Simulation summary

single cesium adatom on suspended monolayer ZrS$_2$ (1T polytype) without defects, at its landing site by r2SCAN+rVV10 → Bader charge of Cs 0.90 e, shortest Cs-S distance 3.37 Å
a free-standing (111) film of 5 cation layers cut from polar orthorhombic (Pca21) ZrO2, polar axis c, with 1 NH3 taken up on each face per 46 Å² cell by LDA on r2SCAN+rVV10 geometries (remark: not checked against measurements; includes the effect of the field from its faces' net charge) → excess energy per surface area (mean of both faces, relative to the crystal and free NH3 at 0 K) 0.944 J/m², energy relative to the bulk monoclinic (P21/c) phase and free NH3 at 0 K 309.8 meV per cation, energy change from the bare film (per NH3 taken up, negative if favorable) -1.684 eV
gaseous SiFClBr2, name: dibromochlorofluorosilane by r2SCAN-D4//ωB97X-D3(BJ) → adiabatic ionization energy 10.46 eV
regular Al-O bond near the interface of amorphous Al$_2$O$_3$ on bixbyite In$_2$O$_3$(001), 0.4 Å into the amorphous Al2O3 from interface 1, total charge 0, reaction: Al-O + H2O → Al-OH + H-O by hybrid DFT (HSE06) (remark: one path at one site in one model; the bonds that change differ from those named; an end point may not be fully relaxed; not checked against measurements) → reverse barrier 0.92 eV